A Ta substitutional on Sr in SrHgPb (space group Cmc2_1) (1 out of 8) was studied in HSE06 hybrid DFT, where its substitution energy E_sub equals 5.15 eV.

Within PET-OMat-S (machine-learned potential), ordered CrGaSe1.5S1.5 (space group Cm) (remark: doubtful: it includes the strain energy of another functional's geometry) is found to have a formation energy per atom of -0.61 eV/atom.

Within MS1, the (100) surface of Ti5IrGa2 (space group I4/mmm) (4.5 Å film) is found to have a density of states within about 0.2 eV of the Fermi energy of 1.191 states/eV per atom.

Within r2SCAN meta-GGA, a Pb substitutional on Zr in Y3Zr3TaN8 (space group R-3m) (1 out of 12) is found to have a cell length a of 6.574 Å, a unit-cell edge length c of 16.54 Å, a mean dopant–neighbour distance over the 6 closest atoms of 2.466 Å and a volumetric strain based on volume per atom of 1.580 %.